Computed values

Q: What does r²SCAN molecular dynamics give for the recoil ejection of S from the surface of single MoS₂ sheet (1.40 nm² slab at 0 K, outermost S with 3 bonds to substrate Mo, launched at 6.535 eV along the outward normal, single run)?
A: The restoring force on S at 8.77 fs is 4.18 eV/Å, the restoring force on S at 19.62 fs is 3.99 eV/Å, the restoring force on S at 35.22 fs is 3.00 eV/Å, the restoring force on S at 55.25 fs is 0.55 eV/Å and the restoring force on S at 84.97 fs is 0.27 eV/Å.